Calculated properties

Within r2SCAN, the (001) facet of WSb₂O₆ [#2] (terminated by 4 O, with 4 Sb beneath) is found to have an O surface-atom displacement along the outward normal, referenced to the slab center of 0.03 Å.
Within r²SCAN+rVV10, the (101̄4) facet of In₃TeSe₃ [#148] (Se-terminated, with In beneath) is found to have a directionally averaged tensile surface stress of 0.3 N/m.
Within r²SCAN+rVV10 with HSE06 band edges, H at an interstitial site in CdZnSe₂ [#122] (defect formation energy minimized over growth conditions) is found to have a formation energy (charge +1, Fermi level at VBM) of 0.75 eV and a formation energy (charge -1, Fermi level at VBM) of 3.78 eV.
The vacancy–H complex (V_Si–Hᵢ) in 4H-SiC [#186] was studied in HSE06 (remark: v_Si–H_i can rearrange into a lower defect; shallow levels aren't counted), where its maximum stable charge equals 0 e and its lowest stable charge state equals -3 e.
N substituting for O in Pd(IO₃)₂ [#61] (Wyckoff position 8c at (0.12, 0.68, 0.61)) was studied in HSE06, where its donor level (+/0) above Ev equals 0.24 eV, its donor level (+/0) below Ec equals 2.61 eV, its acceptor level (0/-) above Ev equals 1.47 eV and its acceptor level (0/-) below Ec equals 1.38 eV.
Within r2SCAN, the (10-10) surface of SrAu5 [P6/mmm] (ending in half a plane of Au over Au) is found to have a directionally averaged tensile surface stress of 1.0 N/m.
The (110) facet of V₄SiSe₄S₄ [#216] (terminated by a half layer of Se₂S₂, with V, V₂SiSe₂S₂, V and Se₂S₂ beneath) was studied in r2SCAN, where its directionally averaged tensile surface stress equals 0.6 N/m.
Within r²SCAN with HSE06 band edges, S on Cd's site in CdZn4S5 [P3m1] (site 1a at 0 0 0, in the growth that favours it most) (remark: further charges may be stable) is found to have a formation energy (charge +2, Fermi level at VBM) of 0.66 eV, a formation energy (charge +1, Fermi level at VBM) of 0.89 eV and a formation energy (charge 0, Fermi level at VBM) of 1.61 eV.
Cu on the Ag site in AgCuAl₂O₄ [#187] (defect formation energy minimized over growth conditions) was studied in r²SCAN with HSE06 band edges, where its formation energy for EF in the middle of the band gap equals -0.02 eV.
Within HSE06, Si substituting for B in Cu₂AlBSe₄ [#82] is found to have a transition level (+/-) above Ev of 1.80 eV and a transition level (+/-) below Ec of 0.83 eV.
Cr substituting for Sn in Sn(SO₃)₂ [#14] (defect formation energy minimized over growth conditions) was studied in r²SCAN with HSE06 band edges (remark: further charges may be stable), where its formation energy (charge 0, Fermi level at VBM) equals 1.50 eV and its formation energy (charge -1, Fermi level at VBM) equals 2.95 eV.
The Al–Sn complex (Al_Ga–Sn_Ga) in β-Ga₂O₃ [#12] was studied in HSE06, where its total magnetisation (charge state +1) equals 0 μB.